formula, space group, theory, result
β-GaNaO2, -, r²SCAN, elastic constant (C44) 49.9 GPa; elastic constant (C55) 26.3 GPa; elastic constant (C66) 50.6 GPa
Ga2CuPdTi2, P-6m2, r²SCAN, formation energy -0.51 eV per atom
PdSeIBr, P-1, r2SCAN+rVV10, mean Bader charge (Pd) 0.20 e; mean Bader charge (Se) 0.14 e; mean Bader charge (I) -0.11 e; mean Bader charge (Br) -0.22 e
Al8AgY2, P4/mmm, r²SCAN, calculated band gap 0.00 eV
Ga3Ni4Sc2, Cmce, r²SCAN, colour CIELAB (L*) 78; colour CIELAB (a*) 2; colour CIELAB (b*) 6; colour CIELAB (C*) 6
ordered Hg0.5Zn0.5S, R3m, r²SCAN, electron density of states mass 0.11 m_e; effective density of conduction states at 300 K 9.1e+17 per cm³; distance to the next conduction band 2.03 eV; hole mass 0.71 m_e; hole density of states mass 1.6 m_e; effective density of valence states at 300 K 5.3e+19 per cm³
CuAl2Cr3Se8, R3m, r²SCAN, mean Bader basin volume (Cu) 15.4 Å³; mean Bader basin volume (Al) 6.1 Å³; mean Bader basin volume (Cr) 10.7 Å³; mean Bader basin volume (Se) 28.7 Å³
Pd2HgRb3F9, P-3m1, r²SCAN, energy above hull 13 meV/atom; cohesive energy 3.40 eV/atom; density 5.53 g/cm³; formation energy with spin-orbit coupling -2.138 eV/atom
orthorhombic LaP5O14, -, r²SCAN, mean Bader basin volume (La) 18.1 Å³; mean Bader basin volume (P) 2.9 Å³; mean Bader basin volume (O) 16.5 Å³
chalcopyrite MgSiAs2, I-42d, r2SCAN shifted to the HSE06 gap, refractive index at long wavelengths 2.93; electronic permittivity 8.60; refractive index at 589 nm 3.31; birefringence at long wavelengths 0.031; birefringence at 589 nm 0.085; onset of direct absorption at 1 per μm 2.58 eV
Fr2PbBr2Cl2, I4/mmm, r2SCAN+rVV10, energy above hull 1 meV/atom; density 5.10 g/cm³; formation energy with spin-orbit coupling -1.736 eV/atom
Co2Ti3WP6O24, R3, r2SCAN+U, field gradient Vzz (W) 7.55 ×10²¹ V/m²; field gradient's asymmetry (W) 0.09